First-principles data

[LDA] cubic NaMoS3 in Pm-3m, No. 221, 6 GPa: lattice constant a = 4.575 Å, density = 3.731 g/cm³, mean distance to the nearest neighbour = 2.477 Å, shortest distance from S to its first shell of neighbours = 2.287 Å, longest distance from S to its first shell of neighbours = 2.287 Å, change in volume = -5.342 %